Calculated properties

Compound	Space group	Method	Result
YB6	Pm-3m	optB88-vdW	density of electronic states g(E) within roughly 0.4 eV on either side of the Fermi level 0.122 states/eV per atom
Al2Ga2As3Sb	R3m	PBEsol	frequency of the lowest Γ-point optical mode (negative values denote imaginary frequencies) 41.78 cm⁻¹